First-principles data

r²SCAN+SOC gives Ni3Sn-type AlLa3 an atomic volume of 31 Å³/atom.